Calculated properties

With rev-vdW-DF2, we obtain for interstitial B at the coincidence interface of Pnma NiSi(010) with two sheets of graphene (1 solute per 1.13 nm², 4:21 surface-cell coincidence, twist 12.6°, graphene strain 2.4% and 1%) (remark: not checked against measurements; an idealized interface, with no sites tried inside the graphene) a segregation energy from an interstitial site in bulk NiSi (negative if bound) (most stable site) of -1.76 eV.